First-principles data

## intermetallic Y10PdCd3 (P6_3/mmc)
r²SCAN results
mean Bader basin volume V_Bader of Y: 23.9 Å³
mean Bader basin volume V_Bader of Pd: 37.8 Å³
mean Bader basin volume V_Bader of Cd: 39.6 Å³

## Ca2In17 (R-3m)
r²SCAN results
Ca-site V_zz: 0.06 ×10²¹ V/m²
(V_xx − V_yy)/V_zz at the Ca site: 0.00
size of the Ca NMR quadrupolar coupling C_Q: 0.055 MHz
highest ν_NQR(Ca): 0.012 MHz